formula; symmetry; theory; result
Ga7Ag; Fm-3m; r2SCAN meta-GGA; "absorption of a small sphere in water (400 to 700 nm) 2.6 μm²/μm³; absorption of a small sphere in water (700 to 1350 nm) 0.82 μm²/μm³"
SnFeBa2O6; Fm-3m; HSE06 hybrid DFT; sizes of the largest moments within atomic spheres (Fe) 3.69 μB
MnVI6; C2/m; r²SCAN+U+rVV10; "magnetisation 0.25 T; spin polarisation at Fermi level 84 %"
CoScC2; P4/nmm; r2SCAN meta-GGA; states at the Fermi level 0.11 per eV per atom
RaCuCmO2(BO3); P4bm; r²SCAN+U; "largest spin moment within a sphere 6.52 μB; mean spin splitting in the top 1 eV of filled states 0.010 eV; mean spin splitting in the bottom 1 eV of empty states 0.012 eV; best other order less best altermagnet 0.0 meV per magnetic atom"
Co2Ca2SiC; Immm; HSE06 hybrid DFT; theoretical band gap 0.00 eV
V18Li2O39; C2/m; r²SCAN+U; spin polarisation of current 100 %
SnCu3F8; C222; r²SCAN+U; volume 14.7 Å³ per atom
CrCuCsTe2Se; P2_1/m; HSE06 hybrid DFT; theoretical band gap 0.00 eV
TlAgLaCl5; C2/c; r²SCAN+rVV10; "electrons per atom (filled shells, Tl 6s) 1.9; band centre from the valence band top (filled shells, Tl 6s) -3.23 eV; electrons per atom (filled shells, Tl 6p) 0.7; electrons per atom (filled shells, Ag 4d) 9.9; band centre from the valence band top (filled shells, Ag 4d) -1.68 eV; electrons per atom (filled shells, La 5d) 1.5"
La6CuGa5; Cmmm; r2SCAN meta-GGA; "wavelength (dip in reflectance) 620 nm; reflectance (dip in reflectance) 58 %"
FeCuPb2Sr2O6; Pmc2_1; r²SCAN+U; "nearest neighbours (Cu–O) 1.84 Å; nearest neighbours (Fe–O) 1.94 Å; nearest neighbours (Pb–O) 2.16 Å; nearest neighbours (Sr–O) 2.61 Å"